{"compound": "Li3LaPd2(10-13)", "space_group": "P6/mmm, hexagonal", "method": "DFT (r2SCAN)", "specific surface energy [J m-2]": 0.87}
{"compound": "Al7BN8", "space_group": "Cm, monoclinic", "system": "oxygen interstitial", "method": "the study of a defect (r2SCAN, against HSE06's band edges)", "ΔH_f of the defect at E_F = E_VBM + E_g/2 in its most favorable growth limit [eV]": 2.48, "interstitial formation energy at mid-gap (elemental reference) [eV]": -1.55}
{"compound": "LaSbO", "space_group": "C2/m, monoclinic", "method": "DFT (r2SCAN)", "volume per atom [Å3/atom]": 23.8}
{"compound": "tetradymite-type Bi2Te2Se", "method": "optB88-vdW", "volume per atom [Å3/atom]": 33.7}